DFT results

Mg<sub>6</sub>NiFeO<sub>8</sub> (magnesium nickel iron oxide) (I4/mmm, No. 139) was studied in r2SCANh, where its density equals 4.34 g/cm^3 and its energy relative to the most stable decomposition products equals 22 meV per atom.

In experiments on SnO (P4/nmm), the density is 6.45 g/cm³ (tetragonal, 298 K) and the cohesive energy is 833 kJ/mol (heats of formation). α-tin(II) oxide was studied in r2SCAN+rVV10, where its density equals 6.52 g/cm^3 and its cohesion energy equals 4.58 eV/atom.

Na<sub>2</sub>Ca<sub>6</sub>Mn<sub>8</sub>H<sub>3</sub>Si<sub>15</sub>BO<sub>45</sub> (P1, No. 1) was studied in r2SCAN+U, where its density equals 3.40 g/cm^3 and its energy relative to the most stable decomposition products equals 24 meV per atom.

AgPt<sub>4</sub>Te<sub>4</sub> (silver platinum telluride) (P-3m1, No. 164) was studied in r2SCAN+D4, where its density equals 11.58 g/cm^3, its energy relative to the most stable decomposition products equals 69 meV per atom and its density of states at the Fermi level equals 0.35 per eV per atom.

KHf<sub>4</sub>Cu<sub>2</sub>Si<sub>4</sub>P<sub>2</sub>Se<sub>2</sub>F (I4/mmm, No. 139) was studied in r2SCAN+rVV10, where its density equals 7.22 g/cm^3, its energy relative to the most stable decomposition products equals 82 meV per atom, its cohesion energy equals 5.41 eV/atom and its density of states at the Fermi level equals 0.15 per eV per atom.

AgMnS<sub>2</sub> (silver manganese sulfide) (I-42d, No. 122) was studied in r2SCAN, where its density equals 4.36 g/cm^3, its energy relative to the most stable decomposition products equals 64 meV per atom, its cohesion energy equals 3.56 eV/atom and its density of states at the Fermi level equals 0.41 per eV per atom.

Ni<sub>10</sub>Ge<sub>3</sub>O<sub>16</sub> (R-3m, No. 166) was studied in r2SCAN+U, where its density equals 6.18 g/cm^3.

LiBa<sub>2</sub>BiSe (lithium barium bismuth selenide) (P6<sub>3</sub>/mmc, No. 194) was studied in r2SCAN+rVV10, where its density equals 5.53 g/cm^3, its energy relative to the most stable decomposition products equals 13 meV per atom and its cohesion energy equals 3.82 eV/atom.

Li4CaZn (Cmmm) was studied in r2SCAN, where its density equals 1.69 g/cm^3, its energy relative to the most stable decomposition products equals 42 meV per atom, its cohesion energy equals 1.69 eV/atom and its density of states at the Fermi level equals 0.54 per eV per atom.

Within r2SCAN, Y<sub>5</sub>ZrAl<sub>3</sub>Si<sub>6</sub> (yttrium zirconium aluminum silicide) (Imm2, No. 44) is found to have a density of 4.40 g/cm^3, an energy relative to the most stable decomposition products of 5 meV per atom, a cohesion energy of 5.11 eV/atom and a density of states at the Fermi level of 0.31 per eV per atom.

wadeite-type Rb<sub>2</sub>SnSi<sub>3</sub>O<sub>9</sub> was studied in r2SCAN, where its density equals 4.02 g/cm^3, its energy relative to the most stable decomposition products equals -50 meV per atom and its cohesion energy equals 5.64 eV/atom.

Ba6La3Cu6Ta3O25 (Cmmm) was studied in r2SCAN, where its density equals 7.46 g/cm^3, its energy relative to the most stable decomposition products equals 4 meV per atom, its cohesion energy equals 5.91 eV/atom and its density of states at the Fermi level equals 0.07 per eV per atom.

TlIrS<sub>2</sub> (thallium iridium sulfide) (R-3m, No. 166) was studied in r2SCAN, where its density equals 9.32 g/cm^3, its energy relative to the most stable decomposition products equals 40 meV per atom and its cohesion energy equals 4.21 eV/atom.

Within r2SCAN, CdScO2 (R-3m) is found to have a density of 5.42 g/cm^3, an energy relative to the most stable decomposition products of 213 meV per atom, a cohesion energy of 5.21 eV/atom and a density of states at the Fermi level of 0.28 per eV per atom.

Within r2SCAN, intermetallic TaGaAl<sub>2</sub> (I4/mmm, No. 139) is found to have a density of 8.09 g/cm^3, an energy relative to the most stable decomposition products of -18 meV per atom, a cohesion energy of 4.84 eV/atom and a density of states at the Fermi level of 0.13 per eV per atom.

HfSi<sub>2</sub>P<sub>4</sub> (R3m, No. 160) was studied in r2SCAN, where its density equals 4.06 g/cm^3, its energy relative to the most stable decomposition products equals 105 meV per atom and its cohesion energy equals 4.63 eV/atom.

Ni<sub>8</sub>Al<sub>2</sub>Si (nickel aluminum silicide) (P4/mmm, No. 123) was studied in r2SCAN, where its density equals 7.38 g/cm^3, its cohesion energy equals 4.87 eV/atom and its density of states at the Fermi level equals 0.495 per eV per atom.

MgSi<sub>4</sub>C<sub>4</sub>O (P3m1, No. 156) was studied in r2SCAN+rVV10, where its density equals 3.26 g/cm^3 and its cohesion energy equals 6.29 eV/atom.

Within PBEsol, hexagonal InGaO3 (P63/mmc) is found to have a density of 6.69 g/cm^3 and an energy relative to the most stable decomposition products of -2 meV per atom.

SnGe4O9 (C2) was studied in r2SCAN, where its density equals 5.13 g/cm^3, its energy relative to the most stable decomposition products equals 73 meV per atom and its cohesion energy equals 4.86 eV/atom.

Within r2SCAN, trirutile-type magnesium bismuthate is found to have a density of 7.81 g/cm^3, an energy relative to the most stable decomposition products of 14 meV per atom and a cohesion energy of 3.98 eV/atom.

KSr<sub>2</sub>Mg<sub>2</sub>S<sub>2</sub>F<sub>5</sub> (I4/mmm, No. 139) was studied in r2SCAN+rVV10, where its density equals 3.62 g/cm^3, its energy relative to the most stable decomposition products equals 48 meV per atom and its cohesion energy equals 4.85 eV/atom.

Within r2SCAN, NaLi4CuAs2 (R3m) is found to have a density of 3.75 g/cm^3 and an energy relative to the most stable decomposition products of 75 meV per atom.

Within r2SCAN+U, PtTi<sub>2</sub>O<sub>6</sub> (platinum titanium oxide) (P4<sub>2</sub>/mnm, No. 136) is found to have a density of 6.71 g/cm^3 and an energy relative to the most stable decomposition products of 21 meV per atom.